Calculated properties

crystal & space group & case & expt. & theory & remark & result \\
\hline
ordered W$_{0.5}$Mo$_{0.5}$O$_3$ & Pm, #6 & - & - & evGW0 & - & calculated band gap E$_g$ 3.41 eV \\
Ta2Fe4ZnSi & P4/mmm & - & - & r2SCAN+rVV10 & - & α$_V$/3 at 300 K (r2SCAN, full QHA) 6.6 10⁻⁶/K; proportion of the positive part of the thermal expansion coefficient α at 300 K cancelled by phonons with Grüneisen parameter γ < 0, from the r2SCAN functional 0.00 % \\
CdGe$_4$Te$_4$Se & P3m1, #156 & - & - & r2SCANh & - & static dielectric constant 59.3 \\
PrNdW2N6 & P21/m & (100) surface & - & r²SCAN & - & specific surface energy 0.91 J/m^2 \\
Be$_2$NiO$_3$ & P4$_2$/mmc, #131 & - & - & HSEsol & - & calculated band gap E$_g$ 3.17 eV \\
Cs2HgTiO4 & P21/m & - & - & r2SCAN+U & - & mean atomic volume 20.1 Å³ per atom \\
OsTeSe & P2$_1$3, #198 & element: Te & - & PBEsol, harmonic & - & 1D u$_{rms}$ (Te, 298 K, PBEsol) 0.056 angstrom \\
Ba$_8$Sr$_2$Mg$_2$Al$_2$OsTa$_2$W$_3$O$_{30}$ & Immm, #71 & - & - & r2SCAN+U & - & mean atomic volume 12.9 Å³ per atom \\
Sc3SiN & Pm-3m & - & - & r²SCAN & - & mean atomic volume 16.2 Å³ per atom \\
HgGaAlGeAs$_4$(1 0 0) slab & I-4, #82 & - & - & r²SCAN & - & ionization energy 5.20 eV \\
SrRh2Si2 & I4/mmm & - & - & r²SCAN & - & formation energy -0.98 eV per atom \\
Rb$_3$In$_{10}$Sb$_7$ & Cc, #9 & - & - & r2SCAN+rVV10 & - & calculated band gap E$_g$ 0.19 eV \\
PbCuOTe & P4/nmm, #129 & - & - & r²SCAN & - & calculated band gap E$_g$ 0.00 eV \\
YAl$_3$N$_4$ & P6$_3$mc, #186 & - & - & DD-r2SCANH with spin-orbit coupling & - & calculated band gap E$_g$ 4.76 eV \\
Zr$_2$BeP$_2$ & P6$_3$/mmc, #194 & - & - & r²SCAN & - & total magnetic moment per atom 0.00 μB/atom \\
Cu$_4$WO$_5$ & I-4, #82 & temperature: 300 & - & r2SCAN+U & - & κ$_{ph}$ ∥ c (300 K, BTE, r2SCAN with Hubbard U) 1.78 W/m·K \\
lanthanum heptatantalate & P-6c2, #188 & - & - & r2SCAN with independent particles and HSE06's gap, where absorption reaches 1 per μm & - & threshold energy hν for an absorption coefficient of 1 per micron 4.99 eV \\
Pt$_5$Al$_2$O$_4$ & P3m1, #156 & - & - & r2SCAN, intrinsic part, bands filled at 300 K & - & r²SCAN intrinsic SHC for a spin current polarized along its flow direction 1014 ħ/e S/cm; spin Hall conductivity σ$_{SH}$ from the r2SCAN meta-GGA 631 ħ/e S/cm \\
(C2H6)(CH4)(HCl)2(PBrF2) & P-1 & (101) surface & - & r2SCAN+rVV10 & perhaps lowered by a distortion & specific surface energy 0.08 J/m^2 \\
Li$_2$PtSi$_3$(20-23) slab & P6$_3$/mmc, #194 & - & - & r²SCAN & - & specific surface energy 1.12 J/m^2 \\
W2OsN & P63/mmc & - & - & a learned potential, on a structure that the potential relaxed and DFT didn't & - & V$_{MLIP}$ (MLIP-relaxed geometry, not DFT-relaxed) 12.49 Å³ per atom; formation energy from a machine-learning potential on its own relaxed structure without DFT relaxation -0.210 eV per atom; energy relative to competing phases from a machine-learning potential, on a geometry optimized with the potential but not with DFT -20 meV per atom \\
Cs2PbGe & R3 & (11-20) surface & - & r²SCAN & may be polar & specific surface energy 0.24 J/m^2 \\
BaSbSe$_2$F & P2$_1$, #4 & - & - & r2SCAN+rVV10 & - & calculated direct band gap 1.48 eV \\
BaZr$_2$N$_3$ & P-3m1, #164 & - & - & r²SCAN & - & rigidity modulus 115 GPa; Young's modulus 281 GPa \\
TiOs$_7$B$_{16}$ & P-6m2, #187 & spin-restricted & - & r²SCAN & - & formation energy -0.30 eV per atom \\
ZnP$_2$N$_4$(11-20) slab & R-3, #148 & - & - & r²SCAN & - & specific surface energy 1.94 J/m^2 \\
LaInBi$_2$ & P2$_1$/m, #11 & - & - & r²SCAN & - & mean atomic volume 31.8 Å³ per atom \\
Cu$_2$HgSnSe$_2$S$_2$ & C2, #5 & - & - & r²SCAN & - & luminous transmittance in daylight (10 nm film) 56 %; −ε′/ε″ (633 nm) 0.00; R at 633 nm 28 %; polarization contrast in reflectance at 633 nm 6 points; a* − b* -4.0 \\
nickel sulphate & Cmcm, #63 & - & density = 4.01 g/cm³ (orthorhombic, 298 K) & r²SCAN & - & ρ 4.03 g/cm³; signed distance to the hull of all other phases (positive above) -97 meV per atom; atomisation energy per atom 4.57 eV per atom \\
Pt5SeS4 & P42/m & temperature: 300, mass of: Pt, mass: 106.4 & - & Boltzmann equation in r2SCAN, with Pt's mass set to 106.4 & - & κ$_l$,avg (300 K, BTE, r2SCAN, mass of one element modified) 52.25 W/m·K; largest principal value of the r2SCAN BTE lattice thermal conductivity tensor at 300 K with the mass of one element artificially altered 53.87 W/m·K; κ$_{lat}$ along the lowest-conductivity axis (T = 300 K, BTE, r²SCAN, mass of one atomic species changed) 49.00 W/m·K; ratio of κ$_{ph}$ along the most conductive direction to that along the least conductive at 300 K with one element assigned a different mass (Boltzmann transport, r²SCAN meta-GGA) 1.10; orientationally averaged lattice thermal conductivity κ$_l$ at 300 K with monoisotopic elements and mass substitution on one species (Peierls–Boltzmann equation, r2SCAN) 53.51 W/m·K; average frequency-normalised phonon broadening at 300 K from Boltzmann transport in r2SCAN with a modified mass for one element 0.30 % \\
iron monoxide & I-4m2, #119 & double counting: following, bands: pbesol, kelvin: 600, wavelength: 633 & - & PBEsol+DMFT at 600 K with no U on the anions, paramagnetic, from the conductivity under 0.5 eV & as a metal, which may be false & DMFT plasma frequency from the optical conductivity below 0.5 eV 1.07 eV \\
La$_3$BiThO$_4$Te & Pm, #6 & - & - & HSE & - & calculated band gap E$_g$ 0.74 eV \\